[r2SCAN] SrTi₂GeO₆ [P4/mmm]: atomic volume = 11.7 Å³/atom
[PBE] SrIn2 [P63/mmc]: a = 5.098 angstrom, lattice constant c = 8.147 angstrom, mass density = 5.745 g/cc, mean nearest-neighbour (NN) spacing = 3.151 angstrom, shortest In–X distance (X in the first shell) = 3.036 angstrom, maximum first-shell In–neighbour separation r_max = 3.804 angstrom
[PBEsol] SrBi2 [Cmcm]: atomic volume = 32.3 Å³/atom
[HSE06] AgGaSSe [Pc], P1 ordering, 50% unlike pairs (remark: doubtful: it includes the strain energy of another functional's geometry): total energy with respect to the I212121-ordered phase = 3.619 meV per atom
[PBEsol] ZrMo₃N₄ [C2/m]: lowest optical phonon frequency at Γ (imaginary shown as negative) = -91.79 cm-1
[SevenNet-l3i5 (machine-learned potential)] CsCl-type VRu, -2% equibiaxial strain in (001) (remark: without LO-TO splitting): maximum zone-center phonon frequency (no LO-TO splitting) = 60 cm-1
[PBEsol] In₃Ga₂AlAs₆ [C222]: Debye temperature (elastic) = 281.4 K
[PBEsol] ordered Hf₀.₂₅Zr₀.₂₅Ti₀.₅W₂ [P3m1], +2.4% equibiaxial strain in (0001): density of states N(E) averaged over approximately E_F ± 0.4 eV = 0.594 states/eV per atom
[PBE] HfSnW2N4O4 [Cm]: atomic volume = 14.1 Å³/atom
[GFN1-xTB (tight binding)] TiSi₄C₅ [P3m1] (remark: without LO-TO splitting): maximum zone-center phonon frequency (no LO-TO splitting) = 798 cm-1
[r2SCAN] MoCo₂Al [P4/mmm] (remark: doubtful: it relaxed to a cell whose proportions differ from the given one's by over 8%): K_0 = 210 GPa
[PBE+D3(BJ)] W₂MoVS₈ [Pmm2], +0.75% equibiaxial strain in (010): density of states N(E) averaged over approximately E_F ± 0.4 eV = 0.235 states/eV per atom, strain-induced change in total energy = 1.560 meV per atom, average in-plane stress (tensile positive) = 2.040 GPa